1. V_O–Cl pair near the monoclinic HfO$_{2}$(001)/amorphous SiO$_{2}$ heterointerface, interface 1, 0.7 Å deep in the monoclinic HfO$_{2}$: DFT-HSE06 (remark: one site in one model; the defect moves or rebonds away from this site) net magnetic moment (spin only) in charge state +1 0.00 Bohr magnetons, nearest-neighbor distance of the Cl atom, to Hf, charge state +1 2.385 Å, IAO atomic charge of Cl for the defect in charge state +1 -0.21 e